Calculated properties

MoS3 [Imma]; hybrid DFT (HSE06); average volume per atom: 19.0 A^3/atom
VAu [P2/m]; DFT-LDA; average volume per atom: 14.6 A^3/atom
orthorhombic ZrMo2O8, -0.8% biaxial strain in the (001) plane; DFT (r2SCAN) (remark: without LO-TO splitting); maximum zone-center phonon frequency (no LO-TO splitting): 1018 cm-1
LiCa2AgCl6 [R3]; PET-MAD-S 1.6 (machine-learned potential); lowest zone-centre optic mode frequency (negative when imaginary): 56.21 cm-1